With r²SCAN, we obtain for tetragonal Pt₃FeSc₄ (No. 123) an average spin moment ms per Fe site including the moments it induces of 1.35 Bohr magnetons. With r2SCAN+U, we obtain for Dy2V2O7 (Fd-3m) an average spin moment ms per V site including the moments it induces of 1 Bohr magnetons. Calculations on Sr2NiWO6 (I4/m) with r2SCAN+U yield an average spin moment ms per Ni site including the moments it induces of 2 Bohr magnetons. With r2SCAN+U, we obtain for orthorhombic CuTa₂O₆ (copper(II) tantalate) (No. 44) an average spin moment ms per Cu site including the moments it induces of 1 Bohr magnetons. With r²SCAN, we obtain for tetragonal Cu₂YO₄ (No. 88) (remark: With all its spins parallel, the crystal lies 28 meV per spin above this order in r2SCAN, which is far more than in the model. So its spins don't follow the model, and none of these values can be relied on) an average spin moment ms per Cu site including the moments it induces of 0.99 Bohr magnetons. Calculations on KNaCuSi4O10 (P-1) with r2SCAN+U yield an average spin moment ms per Cu site including the moments it induces of 1 Bohr magnetons. Calculations on AgNi3O2F6 (P-3m1) with r²SCAN yield an average spin moment ms per Ni site including the moments it induces of 1 Bohr magnetons. Calculations on trigonal CrCeSbO₆ (No. 163) with r2SCAN+U yield an average spin moment ms per Cr site including the moments it induces of 3 Bohr magnetons. With r²SCAN, we obtain for tetragonal ZnCo₂Mo (No. 123) (remark: With all its spins parallel, the crystal lies 55 meV per spin above this order in r2SCAN, which is far less than in the model. So its spins don't follow the model, and none of these values can be relied on) an average spin moment ms per Co site including the moments it induces of 1.42 Bohr magnetons. With r²SCAN, we obtain for trigonal Cu₂AgK₃Br₈ (No. 164) an average spin moment ms per Cu site including the moments it induces of 0.57 Bohr magnetons. With r2SCAN+U+rVV10, we obtain for FeHCl4 (P21/m) an average spin moment ms per Fe site including the moments it induces of 5 Bohr magnetons. With r2SCAN+rVV10, we obtain for orthorhombic BeGdRbSe₃ (No. 63) an average spin moment ms per Gd site including the moments it induces of 7 Bohr magnetons. Calculations on trigonal TiNiTeO₆ (No. 163) with r2SCAN+U yield an average spin moment ms per Ni site including the moments it induces of 2 Bohr magnetons. Calculations on monoclinic CrCsP₂S₇ (No. 5) with r²SCAN yield an average spin moment ms per Cr site including the moments it induces of 3 Bohr magnetons. With r²SCAN, we obtain for tetragonal CoFeZrGe₂ (No. 119) an average spin moment ms per Fe site including the moments it induces of 2.85 Bohr magnetons and an average spin moment ms per Co site including the moments it induces of 1.31 Bohr magnetons. With r²SCAN, we obtain for orthorhombic TcY₃O₇ (No. 20) an average spin moment ms per Tc site including the moments it induces of 1.91 Bohr magnetons. Calculations on rhombohedral VF₃·3H₂O (No. 160) with r2SCAN+U+rVV10 yield an average spin moment ms per V site including the moments it induces of 2 Bohr magnetons. Calculations on rhombohedral Ti₃AlMg₂S₈ (No. 166) with r²SCAN yield an average spin moment ms per Ti site including the moments it induces of 1 Bohr magnetons. Calculations on rhombohedral Eu₂PBr (No. 166) with r2SCAN+U yield an average spin moment ms per Eu site including the moments it induces of 6.98 Bohr magnetons. With r²SCAN, we obtain for rhombohedral MnCr₃Nb₂ (No. 166) an average spin moment ms per Cr site including the moments it induces of 0.73 Bohr magnetons and an average spin moment ms per Mn site including the moments it induces of 2.19 Bohr magnetons. Calculations on trigonal AlFeTeO₆ (No. 163) with r2SCAN+U yield an average spin moment ms per Fe site including the moments it induces of 5 Bohr magnetons. With r²SCAN, we obtain for LaMnFeO5 (Pbam) an average spin moment ms per Mn site including the moments it induces of 2.84 Bohr magnetons and an average spin moment ms per Fe site including the moments it induces of 4.83 Bohr magnetons. Calculations on cubic GaZnTiSc (No. 216) with r²SCAN yield an average spin moment ms per Ti site including the moments it induces of 1.38 Bohr magnetons. With r²SCAN, we obtain for monoclinic VLiO₂ (No. 12) an average spin moment ms per V site including the moments it induces of 1.84 Bohr magnetons.